We ran SevenNet-l3i5 (machine-learned potential) on PdTl2F3I (Amm2) and found that its Hill shear modulus is 5.44 GPa, its isotropic Young's modulus in the Voigt–Reuss–Hill (VRH) scheme is 14.60 GPa, its Poisson's ratio (Voigt–Reuss–Hill average) is 0.343, its vL (polycrystal) is 1.799 km s⁻¹, its transverse elastic wave velocity in the polycrystal is 0.879 km s⁻¹ and its θD from elastic constants is 102.5 K.
We ran HSE06 hybrid DFT on GaAlZn2Ag2Te6 (P1) and found that its calculated direct gap Eg,dir is 1.151 eV, its Hill shear modulus is 19.74 GPa, its isotropic Young's modulus in the Voigt–Reuss–Hill (VRH) scheme is 51.69 GPa, its Poisson's ratio (Voigt–Reuss–Hill average) is 0.309, its vL (polycrystal) is 3.598 km s⁻¹ and its transverse elastic wave velocity in the polycrystal is 1.891 km s⁻¹.